Calculated properties

[rev-vdW-DF2] parallel bilayer of InSe in AbbA AbbA stacking, bottom-up stacking notation, uppercase anions (remark: not checked against measurements; sensitive to the choice of valence shells): energy referenced to the AbbA BccB configuration = 89.45 meV per unit cell, spacing of the atomic planes bounding the van der Waals gap = 3.776 angstrom